Q: What does r²SCAN give for Na2Ti5C3O4 (R-3m)?
A: The resistivity at 300 K is 22.8 μΩ cm.